Simulation summary

r2SCAN+rVV10 shifted to the HSE06 gap run on Rb2N2Se (No. 15) finished: refractive index at long wavelengths = 2.04, electronic permittivity = 4.15, refractive index at 589 nm = 2.35, birefringence at long wavelengths = 0.031, birefringence at 589 nm = 0.024, onset of direct absorption at 1 per μm = 2.68 eV
r2SCAN shifted to the HSE06 gap run on LiScW2O8 (C2/c) finished: refractive index at long wavelengths = 2.14, electronic permittivity = 4.60, refractive index at 589 nm = 2.20, birefringence at long wavelengths = 0.117, birefringence at 589 nm = 0.128, Abbe number = 28
r2SCAN shifted to the HSE06 gap run on BaCu(CO3)F2 (No. 176) finished: refractive index at long wavelengths = 1.67, electronic permittivity = 2.78, refractive index at 589 nm = 1.69, birefringence at long wavelengths = 0.099, birefringence at 589 nm = 0.115, Abbe number = 37
r2SCAN shifted to the HSE06 gap run on RbRuTeO6 (No. 149) finished: refractive index at long wavelengths = 2.02, electronic permittivity = 4.07, refractive index at 589 nm = 2.16, birefringence at long wavelengths = 0.265, birefringence at 589 nm = 0.406, onset of direct absorption at 1 per μm = 2.40 eV